First-principles data

Calculations on La2MgIn9 [P4/mmm] with DFT (r2SCAN) yield a NN In–In separation of 3.16 Å, a minimum Mg–In interatomic distance of 3.16 Å and a minimum La–In interatomic distance of 3.37 Å.
Calculations on AuCuZr$_{2}$ [P4mm] with DFT (r2SCAN) yield an absorptive part of the interband relative permittivity at 3 eV of 16 and an absorptive part of the interband relative permittivity at 5 eV of 9.0.
Calculations on Sr₂MnAlSe₅ [Cmc2₁] with r2SCAN+rVV10 yield an average volume per atom of 24.9 Å³ per atom.
With r2SCAN+rVV10, we obtain for Sr2SnTe2S2 [P21/m] a minimum Sn–S interatomic distance of 2.43 Å, a minimum Sn–Te interatomic distance of 2.68 Å and a minimum Sr–S interatomic distance of 3.05 Å.